First-principles data

| Crystal | Case | Theory | Zn-C distance (forming bond) [Å] | Zn-C Mayer bond order (forming bond) |
|---|---|---|---|---|
| the transition state of the gas-phase ligand exchange SiH(CH2CH3)2(CH3) + Zn(C2H5)2 → SiH(CH2CH3)3 + Zn(C2H5)(CH3) | singlet path | ωB97X-D3(BJ) | 2.23 | 0.43 |